Simulation summary

fluorine transfer from adsorbed SiFI₃ to the Si-terminated (101̄1) surface of hexagonal MoSi₂ to form adsorbed SiI₃ was studied in harmonic transition-state theory on optB88-vdW//rev-vdW-DF2 (remark: the same calculation in rev-vdW-DF2 missed its lab check on barriers), where its log10 of the forward rate constant in s⁻¹ (200 °C) equals 1.8, its log10 of the forward rate constant in s⁻¹ (300 °C) equals 3.7, its log10 of the forward rate constant in s⁻¹ (400 °C) equals 5.0 and its log10 of the reaction probability per collision from the gas (300 °C) equals -6.9.
the gas-phase reaction between WBr₅ and SiCl₃ yielding WBr₄ and SiBrCl₃ by abstraction was studied in collision theory for hard spheres 5 Å across (remark: not checked against measurements; no saddle was found, and the real rate may be far lower), where its log10 of an upper bound on the rate constant in cm³ molecule⁻¹ s⁻¹ (100 °C, high-pressure limit) equals -9.7, its log10 of an upper bound on the rate constant in cm³ molecule⁻¹ s⁻¹ (200 °C, high-pressure limit) equals -9.6, its log10 of an upper bound on the rate constant in cm³ molecule⁻¹ s⁻¹ (300 °C, high-pressure limit) equals -9.6 and its log10 of an upper bound on the rate constant in cm³ molecule⁻¹ s⁻¹ (400 °C, high-pressure limit) equals -9.5.
A surface Hf atom (bonded to 6 O, and to Cl of the adsorbate; 1.4 Å below the adsorbate-free surface's top heavy atom) beside intact adsorbed Cl2 on bare monoclinic-phase HfO₂ (1̄11) substrate (at a coverage of 0.76/nm²) was studied in PBEsol ΔSCF on r2SCAN+rVV10 geometries (remark: its lab check passed, but had no case like this; its calibration, in a metal, may not carry over; at best metastable, as a reacted form is lower; less sure for a transition metal in a compound), where its core-level Hf 4f7/2 binding energy (from the vacuum level of the adsorbate-free surface, calibrated to one measured line) equals 21.28 eV.
gaseous MoF5(NH2) (name: amidopentafluoromolybdenum) was studied in G0W0@ωB97X-D3(BJ)//ωB97X-D3(BJ) (remark: not checked against measurements), where its binding energy of occupied level 13 (counted from the highest, with levels of like energy grouped) equals 28.1 eV, its binding energy of occupied level 14 (counted from the highest, with levels of like energy grouped) equals 36.1 eV and its binding energy of occupied level 15 (counted from the highest, with levels of like energy grouped) equals 37.0 eV.
Within transition-state theory with Eckart tunneling on PW6B95-D3(BJ)//ωB97X-D3(BJ), the gas-phase reaction Hf(MeCp)2(CH3)2 + SiF(OH)(OSiH3)2 → Hf(OSiF(OSiH3)2)(MeCp)2(CH3) + CH4 (second reactant: a molecular model of a silanol beside a fluoride; surface modeled: silica) (remark: not checked against measurements; overstated, as the saddle lies below the reactants) is found to have a log10 of the rate constant in cm³ molecule⁻¹ s⁻¹ (100 °C, high-pressure limit) of -17.3, a log10 of the rate constant in cm³ molecule⁻¹ s⁻¹ (200 °C, high-pressure limit) of -17.4, a log10 of the rate constant in cm³ molecule⁻¹ s⁻¹ (300 °C, high-pressure limit) of -17.5 and a log10 of the rate constant in cm³ molecule⁻¹ s⁻¹ (400 °C, high-pressure limit) of -17.6.
Within DFT (r2SCAN), a Mg substitutional on Si in 4H-SiC [P6₃mc, #186] (4H polytype, charge -1, nearly C3v symmetry, local vibrational mode: the 4th highest of 4, mostly of atoms other than the defect's Mg, in a phonon gap) (remark: its lab check passed, but had no case like this) is found to have a harmonic wavenumber of 644 cm-1 and a harmonic wavenumber (²⁶Mg in place of ²⁴Mg at the defect's Mg) of 643 cm-1.
Within ωB97M-V/SMD//B3LYP-D4, the cleavage of the Si–N bond of the silicon nitride cluster model Si(OH)₃-NHSiH₃ by H₃PO₄ in aqueous solution (4 extra explicit H2O, [etchant] = 1 M, associative pathway) (remark: this method missed its lab check; ωB97M-V's Si-N barriers are far below those from measured etch rates) is found to have a Gibbs energy barrier at 25 °C (largest rise from the reactants or any minimum reached first) of 38.5 kJ/mol, a log10 of the Eyring rate per bond in s⁻¹ (25 °C, 1 mol/L of etchant) of 6.0 and a log10 of the second-order Eyring rate constant per bond in L mol⁻¹ s⁻¹ (25 °C, dilute limit) of 6.0.
the C impurity in a Σ13 [1̄11](431) symmetric tilt boundary of BCC W (interstitial solute, 0.98×10¹⁴ atoms/cm²) was studied in r2SCAN + Landauer transport (remark: this method missed its lab check on pure metals' clean boundaries; the functionals differ widely on the added resistance; may not be converged), where its specific resistance added to the clean boundary's equals -0.020 fΩ m², its specific resistance equals 1.47 fΩ m², its mean electron reflection probability equals 54.7 % and its Landauer conductance per area equals 0.3731 ×10¹⁵ S/m².
Interstitial N in HfZrO4 [Pc] (net spin 0 μB at charge -1 and 1 μB at charge -2) was studied in hybrid DFT (HSE06) (remark: one charge is never the lowest (negative U); the carrier changes its orbital on the way; from an extrapolated curve; such barriers missed their lab check, and real ones can be far lower), where its Marcus capture barrier (electron capture at charge -1) equals 0.23 eV.
Within rev-vdW-DF2, the splitting of surface-bound Ru(CH₂C(CH)CH₂)(CO)₃ into Ru(CO)₃ and CH₂C(CH)CH₂ adsorbates on the aluminum/ruthenium-terminated (110) face of RuAl (remark: the barrier may be far too high, as the path may not begin at the reactant's lowest pose) is found to have a Ru-C distance in the transition state (breaking bond) of 2.62 Å, a magnitude of the transition state's imaginary frequency (rigid slab) of 49 cm-1, a net Bader charge on the adsorbate in the transition state of -3.21 e and a zero-point correction to the forward barrier of -0.05 eV.
Within hybrid DFT (HSE06), a Si substitutional on B next to a N monovacancy in BN [F4̄3m, #216] (lowest formation energy configuration for each q) (remark: not checked against measurements) is found to have a relaxation volume (charge +1, Fermi level at the valence band top) of 3.7 Å³, a relaxation volume (charge +1, Fermi level at the conduction band bottom) of 4.2 Å³, a slope of the formation energy with tensile biaxial strain in the (001) plane (charge +1, Fermi level at the valence band top, minimum over orientations) of -207 meV/%, a slope of the formation energy with tensile biaxial strain in the (001) plane (charge +1, Fermi level at the valence band top, maximum over orientations) of -115 meV/%, a slope of the formation energy with tensile strain under uniaxial stress along [110] (charge +1, Fermi level at the valence band top, minimum over orientations) of -183 meV/% and a slope of the formation energy with tensile strain under uniaxial stress along [110] (charge +1, Fermi level at the valence band top, maximum over orientations) of 18 meV/%.
An O atom (bonded to 2 In and 1 Ga; 2.51 Å from the defect) at interstitial H (charge +1; as a hydroxyl; nearest metals Ga at 2.4 Å, In at 2.6 Å, Ga at 2.9 Å, In at 2.9 Å and In at 3.1 Å) in amorphous In-Ga oxide (In:Ga = 2:1) was studied in HSE06 on r2SCAN geometries (remark: such values missed their lab check; a learned potential made the glass), where its quadrupole coupling C_Q of ¹⁷O equals 4.38 MHz.
A Mg substitutional on Ga next to a Si substitutional on Ga in beta-Ga₂O₃ [C2/m, #12] (charge 0, on the Ga site with 6 O at 1.94 to 2.07 Å and the Ga site with 4 O at 1.84 to 1.87 Å, atom: O with 1 Si at 1.63 Å, 1 Ga at 1.87 Å and 1 Mg at 2.09 Å, 1.6 Å from the defect) was studied in r2SCAN ΔSCF (remark: such values missed their lab check), where its core-level O 1s binding-energy shift (relative to the same site in the perfect crystal) equals 0.57 eV, its core-level O 1s binding-energy shift (relative to the mean over O's sites in the perfect crystal) equals 0.69 eV, its initial-state part of the O 1s shift (relative to the same site in the perfect crystal) equals 0.10 eV and its final-state (screening) part of the O 1s shift (relative to the same site in the perfect crystal) equals 0.47 eV.
An Au interstitial in corundum (Al₂O₃) (0 charge state, S = 1/2, symmetry close to C1) was studied in hybrid DFT (HSE06) (remark: this charge is never the stable one), where its net spin on all the Al atoms equals 0.17 electrons, its net spin on all the Au atoms equals 0.24 electrons and its net spin on all the O atoms equals 0.59 electrons.
Within ωB97M-V//r2SCAN+rVV10, the etch reaction ScF3(s) + 2 C2H6(g) → ScF(C2H5)2(g) + 2 HF(g) of bulk solid phase of ScF₃ [Pm-3m] (remark: only r2SCAN+rVV10 has a lab check's verdict) is found to have an overall reaction energy per atom removed of 9.03 eV.
Within harmonic transition-state theory on RPBE//rev-vdW-DF2, AlH₂(CH₃)(ads) → AlH(CH₃)(ads) + H(ads) on Al-terminated Ni₂Al₃(101̄1) is found to have a log10 of the forward rate constant in s⁻¹ (200 °C) of 10.4, a log10 of the forward rate constant in s⁻¹ (300 °C) of 10.9, a log10 of the forward rate constant in s⁻¹ (400 °C) of 11.3, a log10 of the backward rate constant in s⁻¹ (300 °C, per site at unit coverages) of 9.4 and a log10 of the reaction probability per collision from the gas (300 °C) of 0.0.
An In substitutional on Ti in TiSi [Pnma, #62] (chemical potentials bounded by the elemental phases or spontaneous vacancy formation, competing compounds not considered) was studied in PBEsol on r2SCAN geometries (remark: not checked against measurements), where its solution energy (Ti-rich, In from bulk In) equals 4.13 eV and its solution energy (Si-rich, In from bulk In) equals 2.42 eV.
the first intermediate in the aqueous cleavage of the Si-O bond of Si(OH)3-OAs(OH)2 (a cluster model of arsenic-doped oxide) by HF2⁻ with NH4⁺ (3 further explicit waters, etchant at 1 mol/L, its parts already together, associative path; at this point: adduct) was studied in ωB97M-V/SMD//B3LYP-D4, where its Si-O Wiberg bond order (bond to the leaving group) equals 0.69, its intrinsic atomic orbital charge on the central Si equals 1.89 e, its intrinsic atomic orbital charge on the leaving O equals -0.97 e and its Si-F Wiberg bond order (new bond) equals 0.46.
lithium and tantalum co-doped GaN, hexagonal BN-like polymorph with planarity enforced, 8.33% and 8.33% of cation sites respectively (unstressed, disorder represented by a single Ga₄₀Li₄Ta₄N₄₈ quasirandom cell) was studied in r2SCAN+rVV10, where its effective coordination number of N equals 3.8 and its mean bond length of N equals 1.962 Å.
Within PBEsol + non-self-consistent spin-orbit coupling on rescaled r2SCAN geometries, a suspended (101̄1)-oriented film, 0.42 nm in thickness, of Re [P6₃/mmc, #194] (conduction along [112̄3̄] at 300 K, 4 layers of atoms, each face ending in Re and cut 0.35 Å above the layer beneath) (remark: not checked against measurements; very sensitive to the Fermi level) is found to have a ballistic conductance per width (Fermi level shifted by -0.2 eV) of 5.12 G₀/nm, a ballistic conductance per width (Fermi level shifted by -0.1 eV) of 4.66 G₀/nm, a ballistic conductance per width (Fermi level shifted by +0.1 eV) of 3.03 G₀/nm and a ballistic conductance per width (Fermi level shifted by +0.2 eV) of 4.47 G₀/nm.
Within rev-vdW-DF2, SiH3SiH2 adsorbed on Ru/Si-terminated CsCl-type RuSi(110) precovered with 2.1 tmm per nm² (0.97 nm² cell, tmm: trimethylenemethane) (remark: this method missed its lab check on clean surfaces; a bond is so stretched that an adsorbate may be little more than its pieces) is found to have a formation energy (against SiH4(g) and H2(g)) of -2.42 eV.
An O vacancy holding one H (charge 0; as H on metal; the missing O was bonded to 2 In and 1 Ga; nearest metals In at 1.7 Å, In at 2.1 Å, Ga at 2.9 Å, Zn at 3.0 Å and Ga at 3.1 Å) in amorphous InGaZnO₄ with a low mass density of 5.53 g cm⁻³ was studied in hybrid DFT (HSE06) (remark: not checked against measurements; a learned potential made the glass; it may ionize in a larger cell), where its energy relative to the mean of the two neighbouring charge states (positive if this form is never stable) equals 0.68 eV.
Within harmonic transition-state theory on optB88-vdW//rev-vdW-DF2, the surface reaction Rh(cyclo[CCHCHCHCH])(CH₂CHCHCH₂)_ads → Rh(CH₂CHCHCH₂)_ads + cyclo[CCHCHCHCH]_ads on Rh(111) (remark: the same calculation in rev-vdW-DF2 missed its lab check on barriers; an adsorbate's ring lies on the surface, and has nearly left its metal) is found to have a log10 of the forward rate constant in s⁻¹ (200 °C) of 3.7, a log10 of the forward rate constant in s⁻¹ (300 °C) of 5.2 and a log10 of the forward rate constant in s⁻¹ (400 °C) of 6.3.
N on a lattice site next to Sn on a lattice site in c-Si (spin state with total moment 1 μB for defect charge 0 and 0 μB for defect charge -1) was studied in DD-r2SCAN (remark: such values missed their lab check), where its relaxation energy (charge 0, from the geometry of charge -1) equals 0.26 eV, its Huang Rhys factor (charge 0, from the geometry of charge -1) equals 14, its effective phonon energy (charge 0, along the 0/-1 configuration coordinate) equals 18 meV, its relaxation energy (charge -1, from the geometry of charge 0) equals 0.16 eV, its Huang Rhys factor (charge -1, from the geometry of charge 0) equals 9.4 and its effective phonon energy (charge -1, along the 0/-1 configuration coordinate) equals 16 meV.